Calculated properties

We ran PBEsol on K2PbHgS4 (space group #121) (compare: mixture) and found that its GGA-PBEsol atomic volume is 25.47 Å3/atom and its formation energy calculated with the PBEsol functional is -0.600 eV/atom.